{"compound": "amorphous In-Ga-Zn oxide (In:Ga:Zn = 1:1:2)", "system": "Ga atom (bonded to 4 O; 3.08 Å from the defect) at interstitial H (charge +1; as a hydroxyl; nearest metals In at 2.7 Å, In at 2.8 Å, Zn at 2.9 Å, Zn at 2.9 Å and Ga at 3.1 Å)", "method": "HSE06 on r2SCAN geometries", "remark": "such values missed their lab check; a learned potential made the glass", "quadrupole interaction constant C_Q of the ⁷¹Ga nucleus [MHz]": -13.1}
{"compound": "uncovered In0.5Ga0.5As (110) crystal face", "system": "etch step *Ga + *AsH2 + HF(g) → *Ga-F + AsH3(g) (HF turning AsH2 into AsH3, with its F going to Ga; once the site has reacted with 2 HF), simulation box with 1.46 nm² in-plane area", "method": "r2SCAN+rVV10", "remark": "the alloy is an ordered stand-in", "outward dipole difference per cell, μ_final − μ_initial, between the surfaces after and before the step, with any gaseous product desorbed [e Å]": -0.32}
{"compound": "α-cristobalite SiO2(101) surface with 4.9 single silanol groups per nm²", "system": "band of the rock of CH3 bonded to Si (the higher in wavenumber of 2 such; 2 modes per cell) at the reacting site after the step O-H* + SiMe3(NEt2) → O-SiMe2(NEt2)* + CH4, computational cell 1.6 nm² in area", "method": "r2SCAN+rVV10", "remark": "not checked against measurements; the product may have lower forms", "IIR per cell (E ⊥ surface) [km/mol]": 26}
{"compound": "bare (001) surface of C54-TiSi2", "system": "S atom (bonded to Si and Ti of the surface) of reacted SO2 (split into 2 × O (on Si and Ti) and S (on Si and Ti)), adsorbed at an areal density of 0.64/nm²", "method": "RPBE ΔSCF on r2SCAN+rVV10 geometries", "remark": "not checked against measurements; the thin slab distorts; the surface is metastable, as it has a lower form; other products may be lower", "shift in S 2p3/2 core ionisation energy (binding energy plus adsorbate-free surface work function) relative to sulfur attached to 2 O in SO2 gas [eV]": -9.98}